DFT results

r2SCAN+D3(BJ) run on As2STe2 (P2/m) finished: calculated VBM–CBM gap = 0.34 eV
PET-MAD-S 1.6 (machine-learned potential) run on Ba2Cu2STeF2 (P4mm) (remark: without LO-TO splitting) finished: ω_max(Γ) = 280 cm^-1